Computed values

| Compound | Symmetry | System | Functional | Result |
|---|---|---|---|---|
| CdZn3Cu2Ru2 | No. 69 | +2% (001) biaxial strain, out-of-plane dimension fixed | r2SCAN | average distance from each atom to its closest neighbor 2.655 angstrom; shortest bond length from Zn to its first coordination sphere 2.655 angstrom; longest Zn–X distance (X = first-shell neighbor) 2.873 angstrom |
| Ti4ZrRh | P4/mmm | on the lattice of Hf4ZrRh | r2SCAN | average distance from each atom to its closest neighbor 2.922 angstrom; avg. 1NN shell distance (Ti site) 3.096 angstrom |
| δ-Ni2Al3 | No. 164 | +1.5% shear deformation between [0001] and [11-20] | r2SCAN | average distance from each atom to its closest neighbor 2.416 angstrom; shortest bond length from Ni to its first coordination sphere 2.413 angstrom; longest Ni–X distance (X = first-shell neighbor) 2.725 angstrom |
| Cd3HgS3Se | No. 160 | same cell size and shape as HgZn3S3Se | HSE06 | average distance from each atom to its closest neighbor 2.419 angstrom; mean Cd-site bond distance (CN = 4) 2.429 angstrom |
| magnesium cyanamide | No. 166 | +1% (11-20) biaxial strain, out-of-plane dimension fixed | HSE06 | average distance from each atom to its closest neighbor 1.472 angstrom; shortest bond length from Mg to its first coordination sphere 2.214 angstrom; longest Mg–X distance (X = first-shell neighbor) 2.228 angstrom |
| Al2CoIr | No. 225 | same cell size and shape as IrRhAl2 | r2SCAN | average distance from each atom to its closest neighbor 2.586 angstrom; mean Co-site bond distance (CN = 8) 2.586 angstrom |
| SrPbCu2P2 | P-3m1 | on the lattice of SrPbCu2As2 | r2SCAN | average distance from each atom to its closest neighbor 2.681 angstrom; mean P-site bond distance (CN = 3) 2.426 angstrom |
| PtBa2H4 | No. 139 | same cell size and shape as Sr2PtH4 | r2SCAN | average distance from each atom to its closest neighbor 2.129 angstrom; mean Ba-site bond distance (CN = 8) 2.605 angstrom |
| Ga2InZr6N3 | No. 12 | same cell size and shape as Zr6AlGa2N3 | r2SCAN | average distance from each atom to its closest neighbor 2.421 angstrom; mean In-site bond distance (CN = 12) 3.110 angstrom |
| IrBa2O4 | No. 139 | +1% (110) biaxial strain, out-of-plane dimension fixed | r2SCAN | average distance from each atom to its closest neighbor 2.234 angstrom; shortest bond length from Ba to its first coordination sphere 2.731 angstrom; longest Ba–X distance (X = first-shell neighbor) 2.867 angstrom |
| AlCaBa2 | No. 123 | same cell size and shape as Sr2CaAl | r2SCAN | average distance from each atom to its closest neighbor 3.580 angstrom; mean Ba-site bond distance (CN = 13) 3.867 angstrom |
| GaMgTlCl6 | No. 149 | same cell size and shape as TlMgInCl6 | r2SCAN | average distance from each atom to its closest neighbor 2.515 angstrom; mean Ga-site bond distance (CN = 6) 2.401 angstrom |
| cubic double perovskite strontium aluminum niobate | - | +3% (111) biaxial strain, out-of-plane dimension fixed | HSE06 | average distance from each atom to its closest neighbor 2.129 angstrom; shortest bond length from Nb to its first coordination sphere 1.998 angstrom; longest Nb–X distance (X = first-shell neighbor) 1.998 angstrom |
| CaBa3 | No. 221 | same cell size and shape as Ba3Sr | PBEsol | average distance from each atom to its closest neighbor 4.330 angstrom; mean Ca-site bond distance (CN = 12) 4.330 angstrom |
| AuRbCsBr | No. 216 | same cell size and shape as CsRbAuI | HSE06 | average distance from each atom to its closest neighbor 3.854 angstrom; mean Br-site bond distance (CN = 8) 3.854 angstrom |
| Cd3Ca | No. 221 | same cell size and shape as CaIn3 | PBEsol | average distance from each atom to its closest neighbor 3.278 angstrom; mean Cd-site bond distance (CN = 12) 3.278 angstrom |
| Zn2NaRbSb2 | No. 164 | same cell size and shape as RbNaZn2As2 | r2SCAN | average distance from each atom to its closest neighbor 2.741 angstrom; mean Sb-site bond distance (CN = 3) 2.452 angstrom |
| PtHf2S6 | No. 164 | ε = +2% along [11-20], all other strain components zero | HSE06+D3 | average distance from each atom to its closest neighbor 2.476 angstrom; shortest bond length from S to its first coordination sphere 2.382 angstrom; longest S–X distance (X = first-shell neighbor) 2.538 angstrom |
| TaMo5 | P2/m | +2% uniaxial strain along [100], other dimensions held | r2SCAN | average distance from each atom to its closest neighbor 2.739 angstrom; shortest bond length from Ta to its first coordination sphere 2.758 angstrom; longest Ta–X distance (X = first-shell neighbor) 2.795 angstrom |
| Ga2AgNi2 | No. 164 | same cell size and shape as Pt2AgGa2 | r2SCAN | average distance from each atom to its closest neighbor 2.600 angstrom; mean Ni-site bond distance (CN = 8) 2.644 angstrom |
| IrNaSe2 | No. 160 | same cell size and shape as NaIrS2 | r2SCAN | average distance from each atom to its closest neighbor 2.549 angstrom; mean Se-site bond distance (CN = 3) 2.462 angstrom |
| ZnMgSr2 | No. 123 | +1.12% shear deformation between [100] and [001] | r2SCAN | average distance from each atom to its closest neighbor 3.423 angstrom; shortest bond length from Sr to its first coordination sphere 3.353 angstrom; longest Sr–X distance (X = first-shell neighbor) 3.937 angstrom |
| Hg5ZnS5Te | Cm | on the lattice of Pb5ZnS5Te | r2SCAN | average distance from each atom to its closest neighbor 2.462 angstrom; avg. 1NN shell distance (Hg site) 2.863 angstrom |
| TiZr2SiO8 | No. 44 | same cell size and shape as Zr2TiGeO8 | HSE06 | average distance from each atom to its closest neighbor 1.898 angstrom; mean Si-site bond distance (CN = 6) 1.861 angstrom |